DFT results

Formula, Space group, Functional, Remark, Result
BaSrAl4O8, Imm2, DFT (r2SCAN), -, single-crystal elastic constant C44 56.2 GPa; single-crystal elastic constant C55 50.2 GPa; single-crystal elastic constant C66 49.5 GPa
Sc3PdAuIn3, P-6, DFT (r2SCAN), -, "ħω_p (intraband, unscreened) 4.02 eV; minimum unscreened plasma energy over polarizations 3.00 eV; lowest-energy plasmon 12.35 eV; plasmonic quality factor −ε1/ε2 at 633 nm 0.22; solar absorptance of an opaque sample 39 %; visible light transmission (VLT) through a 10 nm film 27 %"
VC10O6N3H8, C2, r2SCAN+rVV10 shifted to the HSE06 gap, -, long-wavelength refractive index 1.85; high-frequency relative permittivity 3.42; optical constant n at 589 nm 1.90; long-wavelength birefringence 0.280; Δn(589 nm) 0.312; Abbe number (νd) 22
ZrFeCoP2, I-4m2, DFT (r2SCAN), -, imaginary part of the interband dielectric function at 0.5 eV 44; imaginary part of the interband dielectric function at 0.75 eV 51; imaginary part of the interband dielectric function at 1 eV 34; imaginary part of the interband dielectric function at 1.25 eV 32; imaginary part of the interband dielectric function at 1.5 eV 26; imaginary part of the interband dielectric function at 2 eV 15
Mg8Rh2Bi3, Cmmm, DFT (r2SCAN), -, average net Bader charge per Mg atom 1.46 e; average net Bader charge per Rh atom -3.53 e; average net Bader charge per Bi atom -1.53 e
SmHoBr3, C2/m, r2SCAN+rVV10, -, electron effective mass along the b axis 0.99 m_e; conduction-band effective mass along c 1.6 m_e; effective electron mass along a* 10 m_e
CsCaTmCl6, P312, r2SCAN+rVV10, 4f levels left out, theoretical band gap 6.2 eV
MoFe4Ni, F-43m, DFT (r2SCAN), -, "ħω_p (intraband, unscreened) 3.34 eV; lowest-energy plasmon 10.32 eV; plasmonic quality factor −ε1/ε2 at 633 nm 0.01; solar absorptance of an opaque sample 37 %; visible light transmission (VLT) through a 10 nm film 16 %; ⟨ε2^inter⟩ (800–2500 nm) 59"
AuInSi2Te6, C2/c, r2SCAN+rVV10, -, E above hull 96 meV/atom; cohesive energy Ec 3.21 eV per atom; density ρ 5.83 g/cm^3; spin-orbit-corrected formation energy per atom -0.084 eV per atom
Y2PdTe, R3m, r2SCAN+rVV10, -, "ħω_p (intraband, unscreened) 2.31 eV; minimum unscreened plasma energy over polarizations 2.17 eV; lowest-energy plasmon 13.48 eV; plasmonic quality factor −ε1/ε2 at 633 nm 0.03; solar absorptance of an opaque sample 55 %; visible light transmission (VLT) through a 10 nm film 58 %"
tetragonal copper manganese arsenide, P4/nmm, DFT (r2SCAN), -, real relative permittivity (n² − k²) at 633 nm 10; dielectric loss factor ε″ at 633 nm wavelength 26
ZrV6Ge6, P6/mmm, DFT (r2SCAN), -, plasma energy ħω_p 2.33 eV; Fermi-surface rms average of vF 2.69 ×10⁵ m/s; ρ·λ 27.0 ×10⁻¹⁶ Ω m²; minimum unscreened plasma frequency 2.13 eV; highest plasma frequency ωp in any direction 2.42 eV; ρ0λ along the best axis 24.9 ×10⁻¹⁶ Ω m²